{"formula": "(11-20)-oriented ordered In0.5Al0.5P0.25As0.75 surface", "sg": "P3m1, trigonal", "case": "6.2 Å slab", "xc": "DFT-PBEsol", "surface energy σ [J m-2]": 0.61}
{"formula": "Nb4O5 (niobium oxide)", "sg": "P42/nmc, tetragonal", "case": "(001) facet, 4.8 Å slab", "xc": "DFT (r2SCAN)", "surface energy σ [J m-2]": 2.20}
{"formula": "MgRu2Al3 intermetallic", "sg": "P4/mmm, tetragonal", "case": "(101) facet, 11.7 Å slab", "xc": "r2SCAN+D3(BJ)-ATM+SOC", "surface energy σ [J m-2]": 2.53}
{"formula": "Sc2W2C3 (scandium tungsten carbide)", "sg": "C2/m, monoclinic", "case": "(001) facet, 15.5 Å slab", "xc": "r2SCAN+SOC", "remark": "doubtful: it includes the strain energy of another functional's geometry", "surface energy σ [J m-2]": 2.26}
{"formula": "RuRh intermetallic", "sg": "P-3m1, trigonal", "case": "(0001) facet, 17.1 Å slab", "xc": "hybrid DFT (HSE06)", "remark": "doubtful: it includes the strain energy of another functional's geometry", "surface energy σ [J m-2]": 2.03}
{"formula": "(11-20)-oriented Zn2BeSeTe2 surface", "sg": "P3m1, trigonal", "case": "8.2 Å slab", "xc": "DFT-PBEsol", "surface energy σ [J m-2]": 0.35}
{"formula": "(010)-oriented ordered Mg0.25Zn0.75O surface", "sg": "P21/m, monoclinic", "case": "4.5 Å slab", "xc": "rigid-ion Morse (force field)", "surface energy σ [J m-2]": 2.00}
{"formula": "Ti2Al3", "sg": "P4/m", "case": "(110) surface, 13.3 Å film", "xc": "EAM (force field)", "surface energy σ [J m-2]": 1.50}
{"formula": "Au2InSn intermetallic", "sg": "Pmmn, orthorhombic", "case": "(100) facet, 8.5 Å slab", "xc": "HSEsol", "remark": "doubtful: it includes the strain energy of another functional's geometry", "surface energy σ [J m-2]": 0.89}
{"formula": "Zr2ZnSi", "sg": "Amm2", "case": "(010) surface, 3.8 Å film", "xc": "vdW-DF3-opt2", "remark": "doubtful: it includes the strain energy of another functional's geometry", "surface energy σ [J m-2]": 2.19}
{"formula": "YBiO3 (yttrium bismuth oxide)", "sg": "R-3, rhombohedral", "case": "(0001) facet, 4.9 Å slab", "xc": "MS1", "remark": "doubtful: it includes the strain energy of another functional's geometry", "surface energy σ [J m-2]": 1.33}
{"formula": "TiPt intermetallic", "sg": "P4/mmm, tetragonal", "case": "(110) facet, 13.8 Å slab", "xc": "DFT (r2SCAN)", "surface energy σ [J m-2]": 2.29}
{"formula": "La2NiAgZn", "sg": "P21/m", "case": "(010) surface, 4.5 Å film", "xc": "DFT (r2SCAN)", "surface energy σ [J m-2]": 1.00}
{"formula": "YSc2Cu", "sg": "Cmcm", "case": "(110) surface, 4.2 Å film", "xc": "mBEEF", "remark": "doubtful: it includes the strain energy of another functional's geometry", "surface energy σ [J m-2]": 1.27}
{"formula": "La6AuAg2 intermetallic", "sg": "P-3m1, trigonal", "case": "(10-11) facet, 8.5 Å slab", "xc": "PET-OMAD-S (machine-learned potential)", "surface energy σ [J m-2]": 0.73}
{"formula": "FeNi5 intermetallic", "sg": "P4/mmm, tetragonal", "case": "(110) facet, 5.2 Å slab", "xc": "SOGGA", "remark": "doubtful: it includes the strain energy of another functional's geometry", "surface energy σ [J m-2]": 2.82}
{"formula": "Mg4PdZn2 intermetallic", "sg": "R-3m, rhombohedral", "case": "(0001) facet, 21.6 Å slab", "xc": "DFT (r2SCAN)", "surface energy σ [J m-2]": 0.78}
{"formula": "MgAc2O4", "sg": "I4/mmm", "case": "(100) surface, 5.9 Å film", "xc": "DFT (r2SCAN)", "surface energy σ [J m-2]": 1.39}
{"formula": "Co3Al2B2", "sg": "Cmmm", "case": "(100) surface, 4.4 Å film", "xc": "DFT-PBEsol", "remark": "doubtful: the cell's symmetry or starting geometry may have kept it from a lower structure", "surface energy σ [J m-2]": 3.04}
{"formula": "Ca4Au2Ge (calcium gold germanide)", "sg": "R-3m, rhombohedral", "case": "(0001) facet, 16.5 Å slab", "xc": "DFT (r2SCAN)", "surface energy σ [J m-2]": 0.53}
{"formula": "PtCu intermetallic", "sg": "Pmc21, orthorhombic", "case": "(110) facet, 4.5 Å slab", "xc": "CHGNet 0.3.0 (machine-learned potential)", "surface energy σ [J m-2]": 1.02}
{"formula": "ScAl5N6", "sg": "P31m", "case": "(10-10) surface, 9.6 Å film", "xc": "hybrid DFT (HSE06)", "surface energy σ [J m-2]": 2.31}
{"formula": "LiAuC2 (lithium gold carbide)", "sg": "P-6m2, hexagonal", "case": "(11-20) facet, 16.9 Å slab", "xc": "DFT-PBEsol", "surface energy σ [J m-2]": 0.30}
{"formula": "(11-20)-oriented ordered Cd0.8Zn0.2O surface", "sg": "R3m, rhombohedral", "case": "3.5 Å slab", "xc": "MACE-MPA-0 (machine-learned potential)", "surface energy σ [J m-2]": 0.47}
{"formula": "CsLiSnCl6 (cesium lithium tin chloride)", "sg": "P312, trigonal", "case": "(11-20) facet, 13.0 Å slab", "xc": "SCAN+rVV10", "remark": "doubtful: it includes the strain energy of another functional's geometry", "surface energy σ [J m-2]": 0.29}
{"formula": "CdZn3O4", "sg": "I-42m", "case": "(100) surface, 11.7 Å film", "xc": "r2SCAN+D3(BJ)", "remark": "doubtful: it includes the strain energy of another functional's geometry", "surface energy σ [J m-2]": 2.24}
{"formula": "Ba8AuIn2", "sg": "C2/m", "case": "(001) surface, 7.6 Å film", "xc": "DFT (r2SCAN)", "surface energy σ [J m-2]": 0.48}
{"formula": "NbSn2 intermetallic", "sg": "I4/mcm, tetragonal", "case": "(101) facet, 10.8 Å slab", "xc": "PET-OMat-S (machine-learned potential)", "surface energy σ [J m-2]": 1.02}
{"formula": "RhCu4Al5", "sg": "P4/m", "case": "(110) surface, 9.3 Å film", "xc": "MACE-MPA-0 (machine-learned potential)", "surface energy σ [J m-2]": 1.39}
{"formula": "Sc3BiTe2 (scandium bismuth telluride)", "sg": "Immm, orthorhombic", "case": "(001) facet, 12.4 Å slab", "xc": "r2SCAN+SOC", "remark": "doubtful: it includes the strain energy of another functional's geometry", "surface energy σ [J m-2]": 0.71}
{"formula": "(010)-oriented ordered Ga0.6Al0.4P surface", "sg": "Imm2, orthorhombic", "case": "9.6 Å slab", "xc": "PET-MAD-S 1.6+D3(BJ) (machine-learned potential)", "surface energy σ [J m-2]": 1.03}
{"formula": "La6Sn3O2", "sg": "I4/mmm", "case": "(101) surface, 9.5 Å film", "xc": "r2SCAN+D3(BJ)", "surface energy σ [J m-2]": 0.96}